Simulation summary

Co (space group Fm3̄m), initial space group Fmmm, No. 69 by DFT-PBEsol -> net magnetic moment μ 1.6 μB/atom; vs lab value: saturation moment per atom 1.7 μB (fcc, bulk phase value)
WMoSe₃Te, free-standing 2D crystal, uniaxial strain ε_xx = -0.75%, x ∥ shortest lattice vector by DFT-PBEsol (remark: doubtful) -> ionisation energy 5.3 eV